First-principles data

AlCl3 [C2/m], +0.5% uniaxial strain along [010]
functional: PBE+D3(BJ)
lowest optical phonon frequency at Γ (imaginary shown as negative): 113.7 cm⁻¹
⟨ε∞⟩: 3.102
polarization-averaged long-wavelength refractive index: 1.761
measured: unstrained AlCl3 (C2/m): refractive index = 1.56 (at 589 nm)

MgZnO2 [P-6m2], -1.5% biaxial strain in the (10-10) plane, other dimensions held
functional: GGA-PBEsol
lowest optical phonon frequency at Γ (imaginary shown as negative): 198.8 cm⁻¹
⟨ε∞⟩: 3.857
polarization-averaged long-wavelength refractive index: 1.964

Ruddlesden-Popper Ba2SnO4 [#139]
functional: vdW-DF-C09
lowest optical phonon frequency at Γ (imaginary shown as negative): 94.29 cm⁻¹

CaAl2 [#139], lattice fixed to that of CaCd2
functional: AM05
lowest optical phonon frequency at Γ (imaginary shown as negative): 139.3 cm⁻¹

ZrVSi4 [#22]
functional: PET-OMat-S (machine-learned potential)
lowest optical phonon frequency at Γ (imaginary shown as negative): 151.5 cm⁻¹

Li2SnMoO6 [#148], (0001) plane strained biaxially by -1.5%
functional: PET-OMAD-S (machine-learned potential)
lowest optical phonon frequency at Γ (imaginary shown as negative): 161.8 cm⁻¹

MoIrCoNi [#47]
functional: SevenNet-l3i5 (machine-learned potential)
lowest optical phonon frequency at Γ (imaginary shown as negative): 56.66 cm⁻¹

WSTe [#160], (0001) plane strained biaxially by +0.5%
functional: optB88-vdW
lowest optical phonon frequency at Γ (imaginary shown as negative): 147.6 cm⁻¹

Zr2AsN2 [#139], under 2 GPa pressure
functional: PET-OMat-S (machine-learned potential)
lowest optical phonon frequency at Γ (imaginary shown as negative): 39.33 cm⁻¹

1T-HfS2 [P-3m1]
functional: PBE+D3(BJ)
lowest optical phonon frequency at Γ (imaginary shown as negative): 152.6 cm⁻¹

CeLaSb2Te2 [P4mm]
functional: PET-OMat-S (machine-learned potential)
lowest optical phonon frequency at Γ (imaginary shown as negative): 53.40 cm⁻¹

Ge11Si [Cm]
functional: PET-OMAD-S (machine-learned potential)
lowest optical phonon frequency at Γ (imaginary shown as negative): 54.81 cm⁻¹

InScO3 [#12]
functional: SevenNet-0+D3(BJ) (machine-learned potential)
lowest optical phonon frequency at Γ (imaginary shown as negative): 50.08 cm⁻¹

Pb2TiSnO6 [#225]
functional: GGA-PBEsol
lowest optical phonon frequency at Γ (imaginary shown as negative): -140.8 cm⁻¹

Ga8Se5S3 [P3m1]
functional: SevenNet-0+D3(BJ) (machine-learned potential)
lowest optical phonon frequency at Γ (imaginary shown as negative): 11.22 cm⁻¹

ThCo2 [#227]
functional: r²SCAN
lowest optical phonon frequency at Γ (imaginary shown as negative): 104.3 cm⁻¹

ScN [#186], lattice fixed to that of InN
functional: GGA-PBEsol
lowest optical phonon frequency at Γ (imaginary shown as negative): 170.4 cm⁻¹

w-AlN, +1% uniaxial strain parallel to [11-20]
functional: PET-MAD-S 1.6 (machine-learned potential)
lowest optical phonon frequency at Γ (imaginary shown as negative): 248.6 cm⁻¹

SnPtS4 [#164]
functional: r2SCAN+rVV10
lowest optical phonon frequency at Γ (imaginary shown as negative): 27.83 cm⁻¹

WMoS2Se2 [P3m1], +1.2% biaxial strain in the (0001) plane
functional: PBE+D3(BJ)
lowest optical phonon frequency at Γ (imaginary shown as negative): 29.08 cm⁻¹

In3N2Sb [#119]
functional: MACE-MPA-0 (machine-learned potential)
lowest optical phonon frequency at Γ (imaginary shown as negative): 44.91 cm⁻¹

CsNbO3 [#38]
functional: MACE-MPA-0 (machine-learned potential)
lowest optical phonon frequency at Γ (imaginary shown as negative): 66.36 cm⁻¹

GaAlN2 [#160], (0001) plane strained biaxially by +1%
functional: PET-MAD-S 1.6 (machine-learned potential)
lowest optical phonon frequency at Γ (imaginary shown as negative): 187.8 cm⁻¹

CuPt-ordered InAlP2, (0001) plane strained biaxially by -4.5%, remaining dimensions unchanged
functional: GGA-PBE
lowest optical phonon frequency at Γ (imaginary shown as negative): 66.44 cm⁻¹
⟨ε∞⟩: 9.144